Calculated properties

ordered Ta₀.₅Nb₀.₅C in P6₃/mmc, no. 194 / r2SCAN / average volume per atom: 11 Å3/atom